## CoNi2Zn (P4/mmm)
N12 results
remark: doubtful: it includes the strain energy of another functional's geometry
E_form: -0.11 eV per atom

## Ca2HgSn(110) slab (Fm-3m, No. 225), 8.0-Å-thick slab
GGA-PBEsol results
specific surface energy: 0.71 J m-2

## Pd7Cu5, (100) thin film, t_film ≈ 7 Å, surface ∥ parent {10-10}_hex
DFT-LDA results
work function φ: 5.41 eV

## Hf2Zr2Ir2CoNi (P-4m2, No. 115)
r²SCAN results
ρ: 12.70 g/cc
average nearest-neighbor distance: 2.805 Å
mean nearest-neighbour (NN) distance of cobalt for a coordination number of 8: 2.812 Å
mean nearest-neighbour (NN) distance of nickel for a coordination number of 8: 2.802 Å

## ZrTi2N3 (I4/mmm, No. 139), neutral vacant zirconium site, 30-atom host supercell, chemical potentials taken from the elemental phases
SevenNet-l3i5 (machine-learned potential) results
defect formation enthalpy ΔHf: 3.06 eV

## PbSnSSe(11-20) slab (R3m, No. 160), 4.2-Å-thick slab
HSE results
remark: doubtful: the cells may differ in a second way, such as a distortion that only some of them made, so their differences needn't come from the stated change
EA: 3.13 eV

## K3Sb2(110) slab (C2/c, No. 15), 6.4-Å-thick slab
HSE results
IP: 1.83 eV

## Ca2HgI4 (R-3m)
r²SCAN+rVV10 results
cell length a: 4.437 Å
lattice parameter c: 49.74 Å

## Cu2VSe2S2 (Cmm2, No. 35)
DFT-LDA results
remark: doubtful: it includes the strain energy of another functional's geometry
ΔH_mix relative to Cu2VS4 (P-42m) and Cu2VSe4 (P-42m): -4.046 meV per atom

## Rb2TeBr4I2 (I4/m, No. 87)
GGA-PBEsol results
V/N: 37.1 A^3/atom

## Mg3AgCu2(110) slab (P4/mmm, No. 123), 8.8-Å-thick slab
r²SCAN results
specific surface energy: 1.01 J m-2

## BaMgZn2Ga2 (P-3m1), Al substituting for Zn, 1 in 18
r²SCAN+SOC results
substitution energy: 0.12 eV